## hexagonal Al3 Cu1 Ge2 Mg3 (P-62m, No. 189)
PET-OMat-S (machine-learned potential) results
C44: 31.72 GPa
Poisson's ratio (Voigt–Reuss–Hill average): 0.290
longitudinal wave velocity of the polycrystalline aggregate: 5.497 km/s
transverse acoustic velocity v_T in polycrystalline form: 2.988 km/s
elastic Debye temperature θ_D: 380.9 K

## rhombohedral Co6 Nb6 Ta1 (R-3m, No. 166)
PET-OMat-S (machine-learned potential) results
C44: 64.51 GPa
Poisson's ratio (Voigt–Reuss–Hill average): 0.311
longitudinal wave velocity of the polycrystalline aggregate: 5.559 km/s
transverse acoustic velocity v_T in polycrystalline form: 2.912 km/s
elastic Debye temperature θ_D: 398.2 K

## tetragonal Ir1 Ni5 Pt4 (P4/mmm, No. 123)
PET-OMat-S (machine-learned potential) results
C44: 117.3 GPa
Poisson's ratio (Voigt–Reuss–Hill average): 0.319
longitudinal wave velocity of the polycrystalline aggregate: 4.629 km/s
transverse acoustic velocity v_T in polycrystalline form: 2.389 km/s
elastic Debye temperature θ_D: 337.2 K

## tetragonal Al1 Mo1 Ru2 (P4/mmm, No. 123)
PET-OMat-S (machine-learned potential) results
C44: 148.9 GPa
Poisson's ratio (Voigt–Reuss–Hill average): 0.294
longitudinal wave velocity of the polycrystalline aggregate: 6.404 km/s
transverse acoustic velocity v_T in polycrystalline form: 3.456 km/s
elastic Debye temperature θ_D: 474.9 K

## tetragonal Co1 Rh1 (P4/mmm, No. 123)
PET-OMat-S (machine-learned potential) results
C44: 167.7 GPa
Poisson's ratio (Voigt–Reuss–Hill average): -0.052
longitudinal wave velocity of the polycrystalline aggregate: 4.553 km/s
transverse acoustic velocity v_T in polycrystalline form: 3.298 km/s
elastic Debye temperature θ_D: 459.3 K

## rhombohedral Al2 In5 P5 Sb2 (R3m, No. 160)
PET-OMAD-S (machine-learned potential) results
C44: 24.43 GPa
Poisson's ratio (Voigt–Reuss–Hill average): 0.300
estimated Vickers hardness (empirical correlation): 4.178 GPa

## tetragonal Ba1 Cu1 P1 S4 (I-4, No. 82)
PET-OMat-S (machine-learned potential) results
C44: 8.54 GPa
Poisson's ratio (Voigt–Reuss–Hill average): 0.363
longitudinal wave velocity of the polycrystalline aggregate: 3.744 km/s
transverse acoustic velocity v_T in polycrystalline form: 1.735 km/s
elastic Debye temperature θ_D: 194.2 K

## TaTiSi (P4/mbm)
MACE-MPA-0 (machine-learned potential) results
C44: 103.9 GPa
Poisson's ratio (Voigt–Reuss–Hill average): 0.272
longitudinal wave velocity of the polycrystalline aggregate: 5.852 km/s
transverse acoustic velocity v_T in polycrystalline form: 3.274 km/s
elastic Debye temperature θ_D: 432.1 K

## ScCuOS (R-3m)
MACE-MPA-0+D3(BJ) (machine-learned potential) results
C44: 69.59 GPa
Poisson's ratio (Voigt–Reuss–Hill average): 0.305
longitudinal wave velocity of the polycrystalline aggregate: 6.443 km/s
transverse acoustic velocity v_T in polycrystalline form: 3.410 km/s
elastic Debye temperature θ_D: 478.8 K

## trigonal Cd1 S1 Te2 Zn2 (P3m1, No. 156)
Stillinger-Weber (force field) results
C44: 24.60 GPa
Poisson's ratio (Voigt–Reuss–Hill average): 0.303
longitudinal wave velocity of the polycrystalline aggregate: 4.198 km/s
transverse acoustic velocity v_T in polycrystalline form: 2.231 km/s
elastic Debye temperature θ_D: 246.9 K

## cubic Co2 Mg1 Zr1 (Fm-3m, No. 225)
DFT-PBEsol results
C44: 79.14 GPa
Poisson's ratio (Voigt–Reuss–Hill average): 0.288
longitudinal wave velocity of the polycrystalline aggregate: 5.919 km/s
transverse acoustic velocity v_T in polycrystalline form: 3.231 km/s
elastic Debye temperature θ_D: 444.0 K

## rhombohedral Co1 Fe2 Ni1 (R3m, No. 160)
MACE-MPA-0 (machine-learned potential) results
remark: doubtful: the cell is unstable against strain in DFT
C44: 38.96 GPa
Poisson's ratio (Voigt–Reuss–Hill average): 0.383
longitudinal wave velocity of the polycrystalline aggregate: 4.970 km/s
transverse acoustic velocity v_T in polycrystalline form: 2.164 km/s
elastic Debye temperature θ_D: 321.9 K